Simulation summary

## HCOO on the (211) surface of iridium precovered with 1.8 CH<sub>2</sub>CHCH<sub>2</sub> species per nm², supercell area of 1.09 nm²
rev-vdW-DF2 results
d(O_ads–Ir_surf), shortest: 2.08 angstrom
r(O–C) within the adsorbate: 1.27 angstrom
r(C–H) within the adsorbate: 1.10 angstrom

## wurtzite zinc monoxide in No. 186, Mg interstitial (Mg<sub>i</sub>), defects of charge +2 at 1×10²⁰ cm⁻³, no scattering by free electrons or holes, mean over crystal directions
HSE06 (partly with r²SCAN force constants) + T-matrix and Boltzmann transport results
remark: the same calculation in r2SCAN missed its lab check on dopants that give free carriers; the defect's scattering is probably a little low; rough, as an atom is too loosely held to be harmonic
lattice thermal conductivity at 300 K with a boundary scattering length of 20 nm: 8.02 W/(m·K)
lattice thermal conductivity at 300 K with a boundary scattering length of 100 nm: 13.9 W/(m·K)
lattice thermal conductivity at 300 K with a boundary scattering length of 1000 nm: 22.0 W/(m·K)

## rutile TiO2 in P42/mnm, Al on Ti's site next to interstitial H, charge -1, spin 1/2, about C1 symmetry, nucleus: Ti with 6 O at 1.87 to 2.05 Å, 2.89 Å from the atom with the most spin
r²SCAN on HSE06 geometries results
atomic spin population (Voronoi partitioning): 0.101 electrons

## hydroxylated α-Al<sub>2</sub>O<sub>3</sub>(0001) surface with 15.3 bridging OH groups per nm², band of the bend of OH bonded to two Al and Zn (the 3rd highest in wavenumber of 3 such; 2 modes per cell) at the reacting site after the step O-SiMe3* + ZnEt2 → O-ZnEt* + SiMe3Et (earlier: SiMe3(NMe2) binds at O-H and loses NMe2 as HNMe2), 1.4 nm² surface cell
PBEsol results
remark: not checked against measurements; another conformer than in r2SCAN+rVV10; the product may have lower forms
IR intensity per cell with the field normal to the surface: 56 km/mol

## gaseous RuO(OH)2, name: dihydroxooxoruthenium
G0W0@ωB97X-D3(BJ)//ωB97X-D3(BJ) results
remark: not checked against measurements; a ground state's spin is unsure
binding energy of occupied level 13, counted from the highest, with levels of like energy grouped: 28.4 eV
binding energy of occupied level 14, counted from the highest, with levels of like energy grouped: 29.4 eV
binding energy of occupied level 15, counted from the highest, with levels of like energy grouped: 30.7 eV

## gaseous Si(NMe2)3(NEtMe), name: tris(dimethylamino)(ethylmethylamino)silane
G0W0@ωB97X-D3(BJ)//ωB97X-D3(BJ) results
binding energy of occupied level 13, counted from the highest, with levels of like energy grouped: 15.4 eV
binding energy of occupied level 14, counted from the highest, with levels of like energy grouped: 16.2 eV
binding energy of occupied level 15, counted from the highest, with levels of like energy grouped: 17.2 eV
binding energy of occupied level 16, counted from the highest, with levels of like energy grouped: 19.4 eV
binding energy of occupied level 17, counted from the highest, with levels of like energy grouped: 20.0 eV

## cubic ordered Ga<sub>0.25</sub>Al<sub>0.75</sub>P in No. 215, Ga-site Na (Na<sub>Ga</sub>), ordered alloy
HSE06 results
remark: not converged with the cell's size
(+1/0) charge transition level above the VBM: 0.13 eV
donor ionization energy (+1/0): 2.17 eV

## water molecule taken up intact or as two OH groups by a loosely packed amorphous InGaZnO<sub>4</sub> network of density 5.53 g/cm³
DD-PBE0 results
remark: a learned potential made the glass; not checked against measurements, and a related check on crystals missed
standard deviation over sites neighboring voids of the energy change on splitting the molecule into two hydroxyls: 0.39 eV